formula, space group, functional, electronic band gap at the r2SCAN+SOC level [eV]
Rb3AgO3, P-1, r2SCAN + SOC, 1.65
Nb2RhIrSn2, Pm, r2SCAN + SOC, 0.81
Cs2Pb2O3, I213, r2SCAN + SOC, 1.43
K2B12F12, C2/c, r2SCAN + SOC, 3.04
C30H48O2, P-1, r2SCAN + SOC, 3.16
C8H12N2O6, P21, r2SCAN + SOC, 4.66
C4H12AgCsN2O8S4, C2/c, r2SCAN + SOC, 4.74
Ca2BiSbO6, R3, r2SCAN + SOC, 2.69
C24H40O2, P-1, r2SCAN + SOC, 4.42
Fr3Rb2AtO6, C2/m, r2SCAN + SOC, 1.43
K2ZnZr2F12·6H2O, P21/c, r2SCAN + SOC, 5.99
RbSeO2F, P21/m, r2SCAN + SOC, 3.93